Computed values

PBEsol run on potassium tantalum oxide (Pm-3m), cubic perovskite, (110)[1-10] shear, remaining stress components relaxed (remark: past the first instability in r2SCAN) finished: τ_true(γ = 1.4%) = 2.64 GPa, τ_true(γ = 3.5%) = 6.54 GPa, τ_true(γ = 7%) = 12.7 GPa, τ_true(γ = 10.5%) = 18.3 GPa, τ_true(γ = 14%) = 22.8 GPa, τ_true(γ = 17.5%) = 26.4 GPa
PBEsol run on Rh2Si (Pnma), structure type Co2Si, b < a < c, shear plane (010), shear direction [100], all other σij = 0 finished: τ_true(γ = 14%) = 13.5 GPa, τ_true(γ = 14.9%) = 13.2 GPa, τ_true(γ = 15.8%) = 12.9 GPa, τ_true(γ = 17.5%) = 12.4 GPa
r2SCAN run on IrO2 (P42/mnm), rutile-type structure, in shear on (001) along [010], other stresses relaxed (remark: run without spin, though a magnetic state lies lower at the highest stress) finished: τ_true(γ = 36.8%) = 36.2 GPa, τ_true(γ = 38.5%) = 30.3 GPa
PBEsol run on dinickel silicide (Pnma), structure type Co2Si, b < a < c, shear plane (010), shear direction [100], all other σij = 0 finished: τ_true(γ = 19.7%) = 6.45 GPa, τ_true(γ = 21%) = 6.39 GPa, τ_true(γ = 22.8%) = 6.20 GPa, τ_true(γ = 24.5%) = 5.83 GPa
RPBE run on zinc(II) oxide (P63mc), hexagonal wurtzite, hydrostatic pressure held at 8 GPa, shear in the (0001)[1-100] system, other stresses kept at their hydrostatic values, stress and strain zeroed after pressurization finished: τ_true(γ = 1.4%) = 0.45 GPa, τ_true(γ = 3.5%) = 1.13 GPa, τ_true(γ = 7%) = 2.22 GPa, τ_true(γ = 10.5%) = 3.22 GPa, τ_true(γ = 14%) = 4.13 GPa, τ_true(γ = 17.5%) = 4.91 GPa
RPBE run on gallia (R-3c), corundum-type, under pure shear stress along [1-100] on (0001) finished: τ_true(γ = 19.2%) = 5.77 GPa, τ_true(γ = 21%) = 5.64 GPa
PBEsol run on zirconium mononitride (Fm-3m), sheared along [001] on (110), cell otherwise free to relax finished: τ_true(γ = 1.4%) = 1.73 GPa, τ_true(γ = 3.5%) = 4.34 GPa, τ_true(γ = 7%) = 8.82 GPa, τ_true(γ = 10.5%) = 13.7 GPa, τ_true(γ = 14%) = 18.8 GPa, τ_true(γ = 17.5%) = 23.9 GPa
RPBE run on zirconium disilicide (Cmcm), C49 (axes c < a < b), (100)-plane shear along [001], relaxed shear with all other stresses zero (remark: past the first instability in r2SCAN) finished: τ_true(γ = 14%) = 13.7 GPa, τ_true(γ = 17.5%) = 15.5 GPa, τ_true(γ = 21%) = 16.4 GPa, τ_true(γ = 24.5%) = 16.7 GPa, τ_true(γ = 28%) = 16.2 GPa